First-principles data

Task: estimate the HSE06 hybrid DFT result for monoclinic CaLaHgAuO₄ (P2/m, No. 10).
Answer: calculated VBM–CBM gap 3.57 eV

Q: What does r2SCAN meta-GGA give for triclinic Ti₆IrPt₆Ge₂As₅ (P1, No. 1)?
A: The calculated VBM–CBM gap is 1.07 eV.